First-principles data

Formula	Symmetry	System	Theory	Remark	Result
monoclinic hafnium dioxide	-	Ni_i defect, net spin 1 μB at charge +1 and 0 μB at charge 0	r²SCAN	a lower electronic state was found; one vibration describes it poorly; the host also self-traps holes; such values missed their lab check	full width at half maximum of the emission band at 0 K for hole capture at charge 0 0.38 eV
4H-SiC	P63mc	Zn on Si's site, on the hexagonal site of Si, net spin 2 μB at charge 0 and 1 μB at charge -1, in a metastable form at charge 0 and -1	DD-r2SCAN	the spin is unsure; such values missed their lab check	full width at half maximum of the emission band at 0 K for hole capture at charge -1 0.33 eV
monoclinic gallia	-	(Li_Ga + H_i) complex, on the Ga site with 4 O neighbours at a mean 1.84 Å, net spin 2 μB at charge +1 and 1 μB at charge 0	DD-r2SCAN	such values missed their lab check	PL FWHM (0 K, electron capture, initial charge +1) 0.63 eV
corundum (aluminium oxide)	-	W_i defect, net spin 1 μB at charge +1 and 0 μB at charge 0	HISS	such values missed their lab check	PL FWHM (0 K, electron capture, initial charge +1) 0.74 eV; full width at half maximum of the emission band at 0 K for hole capture at charge 0 0.75 eV
cubic Y2O3	Ia-3	Hf on Y's site, on the Y site with 6 O neighbours at a mean 2.28 Å, net spin 1 μB at charge 0 and 0 μB at charge -1, in a metastable form at charge 0	r²SCAN	the host also self-traps holes; such values missed their lab check	full width at half maximum of the emission band at 0 K for hole capture at charge -1 0.46 eV
A-lanthanum(III) oxide	-	Ge_La defect, net spin 1 μB at charge 0 and 0 μB at charge -1, in a metastable form at charge -1	DD-r2SCAN	one charge is never the lowest (negative U); one vibration describes it poorly; the host also self-traps holes; such values missed their lab check	full width at half maximum of the emission band at 0 K for hole capture at charge -1 0.44 eV
diamond cubic silicon	Fd-3m	(Al_Si + C_i) complex, net spin 1 μB at charge 0 and 0 μB at charge -1, in a metastable form at charge 0	DD-r2SCAN	such values missed their lab check	PL FWHM (0 K, electron capture, initial charge 0) 0.13 eV; full width at half maximum of the emission band at 0 K for hole capture at charge -1 0.13 eV
α-gallium(III) nitride	-	(B_Ga + V_N) complex, net spin 0 μB at charge +3 and 1 μB at charge +2	HSE06	one charge is never the lowest (negative U); such values missed their lab check	PL FWHM (0 K, electron capture, initial charge +3) 0.41 eV